Simulation summary

Crystal & System & Functional & WF [eV] \\
\hline
S4 Ta1 W1 & sheet & RPBE & 5.74 \\